## rhombohedral AlSiTe (space group R-3m)
r²SCAN results
ρ: 3.61 g/cm³
energy above the convex hull of competing phases: 1 meV per atom
cohesive energy: 3.82 eV atom⁻¹

## Sc2Ni2Ge (space group C2/c)
r²SCAN results
ρ: 5.96 g/cm³
energy above the convex hull of competing phases: 45 meV per atom
cohesive energy: 4.91 eV atom⁻¹
Fermi-level density of states: 0.59 per eV per atom

## orthorhombic ZrGe2O6 (space group Pbcn)
r²SCAN results
ρ: 6.18 g/cm³
energy above the convex hull of competing phases: 34 meV per atom
cohesive energy: 5.83 eV atom⁻¹

## tetragonal Sc4As2O (space group I4/mmm)
r2SCAN+rVV10 results
ρ: 4.68 g/cm³
energy above the convex hull of competing phases: 131 meV per atom
cohesive energy: 5.46 eV atom⁻¹
Fermi-level density of states: 0.55 per eV per atom

## monoclinic Na5Hf2F13 (space group C2/m)
r²SCAN results
ρ: 4.55 g/cm³
energy above the convex hull of competing phases: -14 meV per atom
cohesive energy: 5.08 eV atom⁻¹

## tetragonal Ho2Au2In (space group P4/mbm)
r²SCAN results
ρ: 12.18 g/cm³
energy above the convex hull of competing phases: -13 meV per atom
Fermi-level density of states: 0.58 per eV per atom

## rhombohedral InTiS2 (space group R-3m)
r²SCAN results
ρ: 4.41 g/cm³
energy above the convex hull of competing phases: 19 meV per atom
cohesive energy: 4.43 eV atom⁻¹
Fermi-level density of states: 0.53 per eV per atom

## orthorhombic CuW23N48 (space group C222)
r²SCAN results
ρ: 5.50 g/cm³
energy above the convex hull of competing phases: 284 meV per atom
cohesive energy: 5.96 eV atom⁻¹
Fermi-level density of states: 0.09 per eV per atom